hcp Ru (11-21)[1-100] symmetrical tilt grain boundary containing Sc, substitutional solute on the Ru site, 2.39 atoms nm⁻² by LAK + Landauer transport (remark: the same calculation in r2SCAN missed its lab check on pure metals' clean boundaries; may not be converged) => change in specific resistance relative to the clean grain boundary 0.18 fΩ m², specific resistance (resistance × area) 0.578 fΩ m², ⟨R⟩, average electron reflection probability 47.6 %, G/A (Landauer) 0.8232 ×10¹⁵ S/m²
IrSi (iridium monosilicide) [Pnma, #62], missing Si atom by RPBE + transition-state theory with r2SCAN vibrations (remark: the same calculation in r2SCAN missed its lab check on diffusion in compounds; the perfect crystal would probably distort at 0 K; a lower path may exist; the crystal distorts easily, so it may depend on the cell; an unusually small prefactor, for which the harmonic approximation is untested) => log10 of the defect diffusion coefficient along the c axis in cm²/s at 300 °C -15.7
HfZrO₄ (HZO) [Pc, #7], defect pair of a C-for-O substitution and a missing O atom, polar orthorhombic phase, Hf and Zr in alternate (001) planes, charge +3, spin 1/2, on the O site with 1 Hf and 2 Zr at a mean 2.11 Å and the O site with 2 Hf and 1 Zr at a mean 2.11 Å, about C1 symmetry, nucleus: O with 2 Hf at 2.08 to 2.22 Å and 2 Zr at 2.14 to 2.25 Å, 4.23 Å from the atom with the most spin by HSE => isotropic hyperfine interaction with the oxygen-17 nucleus -8.48 MHz, ¹⁷O dipolar hyperfine coupling T (A∥ = a_iso + 2T) -3.25 MHz, quadrupolar coupling constant χ of oxygen-17 -1.40 MHz, electric field gradient asymmetry parameter 0.51, local spin population from Voronoi analysis 0.018 electrons, s-orbital spin population in the atom's PAW sphere 0.001 electrons
InGaZnO₄ (IGZO) [P2/m, #10], gallium–oxygen divacancy, Ga and Zn ordered in rows, charge -1, on the O site with 2 Ga at 1.88 to 2.15 Å and 2 Zn at 1.97 Å, atom: Zn with 4 O at 1.92 to 2.12 Å, 2.2 Å from the defect by r²SCAN => ground-state partial charge on zinc from Bader analysis 1.29 e, Bader charge difference Δq of Zn (defective minus pristine crystal) -0.04 e
amorphous In-Ga-Zn-O (In:Ga:Zn = 5:1:6), O atom (neighbours Zn at 1.95 Å (which has 4 O), Zn at 2.03 Å (4 O), Zn at 2.10 Å (4 O), In at 2.12 Å (4 O); 2.12 Å from the defect) at an O vacancy (charge +2; the missing O was bonded to 2 In and 2 Zn; nearest metals Zn at 2.0 Å, Zn at 2.4 Å, In at 2.4 Å, In at 2.7 Å and Zn at 3.0 Å) by r2SCAN with half a core hole (remark: such values missed their lab check; a learned potential made the glass) => O K-edge XANES onset shift (same atom, with defect minus without) -0.19 eV, defect-induced shift of the same atom's O K-edge absorption centroid -0.13 eV
tetragonal (P42/nmc) HfO₂:Gd with Gd at a cation-site fraction of 6.25% and compensating V_O at an O-site fraction of 1.56%, in-plane cell vectors of the polar phase's (001) plane scaled by -2% biaxial strain, own orientation of lowest energy, one special quasi-random Hf₃₀Gd₂O₆₃ cell by r²SCAN (remark: not checked against measurements; 4f levels left out) => calculated band-gap energy (counting any defect levels) 4.86 eV
atomic S on the Al/Ni-terminated NiAl(110) surface, 1.4 S atoms/nm², most stable site by rev-vdW-DF2 (remark: this method missed its lab check on pure metals) => energy change on adsorbing one sulfur atom from gaseous H₂S, leaving H₂ in the gas phase (negative if energy is released) -1.72 eV
gas-phase reaction Hf(NEt2)(OMe)3 → Hf(NEt2)(OMe)2 + OMe by a collision-limit estimate on ωB97M-V//PBE0-D3(BJ) (remark: not checked against measurements) => log10 k∞ (s⁻¹), upper bound, 200 °C -34.6, log10 k∞ (s⁻¹), upper bound, 300 °C -25.2, log10 k∞ (s⁻¹), upper bound, 400 °C -18.6
single interstitial Li atom in a-Ta₃N₅, EF halfway between the valence and conduction band edges by DD-PBE0 on r2SCAN geometries (remark: not checked against measurements; a learned potential made the glass) => most stable charge state 1 e
clean Cu(111) compared with amorphous Al₂O₃ with an OH density of 7.2 nm⁻², initial uptake of tetrakis(ethylmethylamido)hafnium with no inhibitor, precursor gas at 10 Pa by transition-state theory on r2SCAN+rVV10 (no better than guessing on published processes) (remark: this method missed its lab check on sticking probabilities; first steps on ideal surfaces, not a film's selectivity; one patch of a glass that a learned potential made; the slab has a lower form; this approach missed its lab check on selectivity; uptake on Al2O3 may be too high; uptake on Cu(111) may be too high) => orders of magnitude by which uptake on Cu(111) is faster than on Al₂O₃ at 150 °C 0.0, orders of magnitude by which uptake on Cu(111) is faster than on Al₂O₃ at 250 °C 0.0, orders of magnitude by which uptake on Cu(111) is faster than on Al₂O₃ at 350 °C 0.0
aqueous cleavage of the Si-C bond of Si(OH)3-CH2SiH3 (a cluster model of SiC or SiCO) by HF with H3O⁺, 3 further explicit waters, etchant at 1 mol/L, its parts already together, dissociative path by r2SCAN-D4/SMD//B3LYP-D4 (remark: this method missed its lab check) => ΔG(separated reactants → reactant complex) at 25 °C 19.8 kJ/mol, Gibbs free energy change from the isolated reactants to the first transition state, which involves hydrogen transfer, at 25 °C 134.8 kJ/mol, free energy of INT1 (bond still intact) relative to isolated reactants at 25 °C 123.5 kJ/mol, free-energy change at 25 °C from the separated reactants to the second intermediate (in which the bond is broken and the site left vacant) 102.4 kJ/mol, Gibbs free energy of the product complex relative to the separated reactants at 25 °C -83.2 kJ/mol
2,2,6,6-tetramethyl-3,5-heptanedione (enol) adsorbed on α-cristobalite SiO2(101) with 4.9 single silanols per nm², undissociated, 0.61 molecules/nm² by ωB97M-V//r2SCAN+rVV10 (remark: the same calculation in r2SCAN+rVV10 missed its lab check) => adsorption energy, negative when adsorption is favourable -1.21 eV
SiO₂ on the (0001) and (000-1) surfaces of 4H-SiC, Si atom (bonded to 4 C at 1.88 to 1.97 Å; bonded to the added C; 0.7 Å into the 4H-SiC from the interface at the Si face (0001) of 4H-SiC) at interstitial C (charge 0; 1.0 Å into the amorphous SiO2 from the interface at the Si face (0001) of 4H-SiC) in a stack by HSE (remark: one small model of the interface; a bond of the stack has broken) => IAO partial charge on Si in the ground state 1.01 e
non-crystalline Al₂O₃ with 7.2 surface OH groups per square nanometer, WF6 adsorbed on a full inhibitor layer of bis(dimethylamino)dimethylsilane (bound by SiMe2(NMe2)2 + H* → SiC4H12N* + C2H7N; 1.8 per nm²), 1.11 nm² of surface per supercell by rev-vdW-DF2//r2SCAN+rVV10 (remark: not checked against measurements; one patch of a glass that a learned potential made; the slab has a lower form) => adsorption energy of the intact molecule, negative when bound -0.30 eV
gas-phase dissociative ionization e⁻ + TaEtCl3 → TaEtCl2 + Cl⁺ + 2 e⁻ by PBE0-D3(BJ)//ωB97X-D3(BJ) (remark: not checked against measurements; a ground state's spin is unsure) => thermochemical onset at 0 K 17.63 eV
bare (0001) β-Si₃N₄, Cl atom (bonded to Al, and to Si of the surface; one of 2 alike) of intact adsorbed AlCl3, 0.67 nm⁻² coverage by r2SCAN+rVV10 (remark: the surface is metastable, as it has a lower form; at best metastable, as a reacted form is lower) => bonded Cl–Al distance 2.36 Å, Cl–Si(surf) bond length 2.17 Å, height above the topmost non-hydrogen atom of the adsorbate-free surface 1.7 Å